DFT results

## C4 Mo1 Ti1 Zr2 (P-1), Si_C defect (next to 2 Mo, 1 Ti and 3 Zr), substituted fraction x = 1/16
HSE06 results
substitution energy E_sub: 2.0 eV